Calculated properties

Formula; Space group; Functional; Result
Ce4N2Te3; #12; r2SCAN+rVV10; magnitude of the Ce spin magnetic moment with spin-orbit coupling 0.85 μ_B
Cs2F6TlYb; #225; DFT (r2SCAN); "magnitude of the Yb spin magnetic moment with spin-orbit coupling 0.88 μ_B; total spin moment (SOC included) 0.92 μB per formula unit"
Cs2RbPuO5; Immm; DFT (r2SCAN); magnitude of the Pu spin magnetic moment with spin-orbit coupling 1.03 μ_B
Na2NpBr6; P42/mnm; r2SCAN+U; magnitude of the Np spin magnetic moment with spin-orbit coupling 2.84 μ_B
VPt2Zn; I4/mmm; DFT (r2SCAN); magnitude of the V spin magnetic moment with spin-orbit coupling 1.80 μ_B
CrPd12Te3; #123; DFT (r2SCAN); magnitude of the Cr spin magnetic moment with spin-orbit coupling 3.52 μ_B
Cl6CsNa2Pu; #146; r2SCAN+U; "magnitude of the Pu spin magnetic moment with spin-orbit coupling 4.56 μ_B; total spin moment (SOC included) 4.85 μB per formula unit"
CsPu2F8; C2/m; DFT (r2SCAN); magnitude of the Pu spin magnetic moment with spin-orbit coupling 3.86 μ_B
TlHg2UCl6; Fm-3m; r2SCAN+U; magnitude of the U spin magnetic moment with spin-orbit coupling 1.04 μ_B
K2O6PuU; #225; DFT (r2SCAN); "magnitude of the Pu spin magnetic moment with spin-orbit coupling 3.33 μ_B; total spin moment (SOC included) 3.82 μB per formula unit"
BaCa3Ir; #221; DFT (r2SCAN); magnitude of the Ba spin magnetic moment with spin-orbit coupling 0.16 μ_B
Hf5N6V; #12; DFT (r2SCAN); magnitude of the V spin magnetic moment with spin-orbit coupling 1.77 μ_B